Simulation summary

* ordered Sn0.4Ge0.6 (space group C2/c): r2SCAN+rVV10 density of states within about 0.4 eV of the Fermi level 0.077 states/eV per atom
* Sr6PdZn (space group P-31c): r2SCAN meta-GGA density of states within about 0.4 eV of the Fermi level 0.883 states/eV per atom
* BaAuAgGe2 (space group I-4m2): r2SCAN+SOC density of states within about 0.4 eV of the Fermi level 0.355 states/eV per atom
* CoCuCrS4 (space group P222): LDA+SOC density of states within about 0.4 eV of the Fermi level 0.614 states/eV per atom, largest spin moment on one atom 1.278 μB, largest orbital moment on one atom, in size 0.084 μB
* AuInO2 (space group R-3m), neutral gold self-interstitial (Au(i)), calculated in a cell of 28 atoms: DFT (PBEsol) density of states within about 0.4 eV of the Fermi level 0.087 states/eV per atom
* Ta5B2Ge (space group Fmmm), tantalum-site niobium (NbTa) (4-fold site), sublattice concentration 1/20: r2SCAN meta-GGA density of states within about 0.4 eV of the Fermi level 0.306 states/eV per atom
* VMnAl2 (space group P4/mmm), manganese-site rhenium (Re(Mn)), sublattice concentration 1/8: DFT (PBEsol) density of states within about 0.4 eV of the Fermi level 0.720 states/eV per atom, spin polarisation near the Fermi level -2.05 %, net spin moment of the cell 18.01 μB, largest spin moment on one atom 2.470 μB
* hexagonal Mn3Ga, gallium-site tungsten (WGa), sublattice concentration 1/6: r2SCAN meta-GGA (remark: not the ground state; doubtful) density of states within about 0.4 eV of the Fermi level 0.726 states/eV per atom, spin polarisation near the Fermi level -39.95 %, net spin moment of the cell 62.2 μB, largest spin moment on one atom 3.687 μB
* ScHf3N2 (space group P-3m1), neutral nitrogen monovacancy (VN) (next to 4 Hf and 2 Sc), calculated in a cell of 36 atoms: r2SCAN meta-GGA density of states within about 0.4 eV of the Fermi level 0.636 states/eV per atom
* PtAs (space group P-3m1), platinum-site nickel (NiPt), sublattice concentration 1/18: TM density of states within about 0.4 eV of the Fermi level 0.407 states/eV per atom
* L12 FePd3, iron-site nickel (NiFe), Ni doping level: 25%: DFT-LDA density of states within about 0.4 eV of the Fermi level 1.170 states/eV per atom, spin polarisation near the Fermi level -36.08 %, net spin moment of the cell 13.55 μB, largest spin moment on one atom 3.156 μB
* ordered Cs0.5Rb0.5CdSb (space group P4mm): PBEsol+D3(BJ) density of states within about 0.4 eV of the Fermi level 0.135 states/eV per atom
* TiHfZrTaSe8 (space group Cm): MS-B86bl density of states within about 0.4 eV of the Fermi level 0.335 states/eV per atom
* Ti5Ge3 (space group P-31m), Ga substituting for Ge, 1 in 18: r2SCAN+D3(BJ) density of states within about 0.4 eV of the Fermi level 0.672 states/eV per atom
* FeCo2 (space group R3m), Mn substituting for Co (16-fold site), 1 in 16: HSE06 hybrid DFT density of states within about 0.4 eV of the Fermi level 0.321 states/eV per atom, spin polarisation near the Fermi level -39.20 %, net spin moment of the cell 55.83 μB, largest spin moment on one atom 3.892 μB
* parkerite-type Rh3Bi2Se2, selenium-site phosphorus (PSe), P doping level: 12.5%: HSE06 hybrid DFT (remark: doubtful: this method may have relaxed the cell to another structure than the given one) density of states within about 0.4 eV of the Fermi level 0.287 states/eV per atom
* ThRuSi3 (space group I4mm): r2SCAN+D3(BJ)-ATM density of states within about 0.4 eV of the Fermi level 0.345 states/eV per atom
* Co13Ga3 (space group Amm2), gallium-site aluminum (AlGa) (next to 11 Co and 1 Ga), sublattice concentration 1/6: EV93 density of states within about 0.4 eV of the Fermi level 1.042 states/eV per atom, spin polarisation near the Fermi level -65.10 %, net spin moment of the cell 36.75 μB, largest spin moment on one atom 1.704 μB
* SrIr (space group Pnma): LAK density of states within about 0.4 eV of the Fermi level 0.496 states/eV per atom
* HfSbSe4 (space group C2/m): r2SCAN+D3(BJ) density of states within about 0.4 eV of the Fermi level 0.287 states/eV per atom
* ordered Ba0.5Sr0.5Zn (space group R3m), neutral zinc monovacancy (VZn) (site 2 of 2), calculated in a cell of 28 atoms: HSE06 hybrid DFT density of states within about 0.4 eV of the Fermi level 0.811 states/eV per atom
* NiAl5 (space group I4/mcm): TPSS density of states within about 0.4 eV of the Fermi level 0.288 states/eV per atom
* La6Al2O (space group Fm-3m), neutral aluminum on the lanthanum site (AlLa), calculated in a cell of 36 atoms: r2SCAN meta-GGA density of states within about 0.4 eV of the Fermi level 0.932 states/eV per atom
* TaSiTe (space group P4/nmm), tellurium-site bromine (BrTe), sublattice concentration 1/8: optB88-vdW density of states within about 0.4 eV of the Fermi level 0.478 states/eV per atom
* Zr3AlCN (space group P-3m1), neutral zirconium monovacancy (VZr) (next to 3 C), calculated in a cell of 36 atoms: HSE06 hybrid DFT density of states within about 0.4 eV of the Fermi level 0.347 states/eV per atom
* AgGaSn2 (space group P4/mmm), tin-site germanium (GeSn), Ge doping level: 25%: HSE06 hybrid DFT density of states within about 0.4 eV of the Fermi level 0.315 states/eV per atom
* A15 V3Pd (space group Pm-3n), Re substituting for V, 1 in 24: HSE06 hybrid DFT density of states within about 0.4 eV of the Fermi level 0.808 states/eV per atom
* Pd14AuBi (space group P4/mmm), neutral palladium monovacancy (VPd) (site 1 of 5), calculated in a cell of 32 atoms: r2SCAN+SOC density of states within about 0.4 eV of the Fermi level 1.207 states/eV per atom
* TiTa2V3C3 (space group P3m1), carbon-site nitrogen (N(C)) (site 2 of 3), N doping level: 16.7%: DFT (PBEsol) density of states within about 0.4 eV of the Fermi level 0.607 states/eV per atom
* MnZn (space group Pm-3m): DFT (PBEsol) density of states within about 0.4 eV of the Fermi level 0.607 states/eV per atom, spin polarisation near the Fermi level -42.57 %, largest spin moment on one atom 2.806 μB, magnetocrystalline anisotropy (positive for an easy axis) 0.000 meV/atom, magnetocrystalline anisotropy per volume (positive for an easy axis) 0.000 MJ/m³, orbital moment of the most magnetic element 0.009 μB; vs measured: magnetic anisotropy constant = 0.0032 MJ/m³ (β1, CsCl type, 293 K, preliminary value); Mn0.50Zn0.50 (alloy, β1, CsCl type, Pm-3m): ordered moment = 3.4 μB (for Mn, canted, total Mn moment, neutron diffraction)
* La2BiO2 (space group I4/mmm), Hf substituting for Bi, 1 in 5: rev-vdW-DF2 density of states within about 0.4 eV of the Fermi level 0.247 states/eV per atom
* Zr3Ta5C8 (space group C2/m), neutral Ta vacancy (site 1 of 3), 48-atom cell: HSE06 hybrid DFT density of states within about 0.4 eV of the Fermi level 0.210 states/eV per atom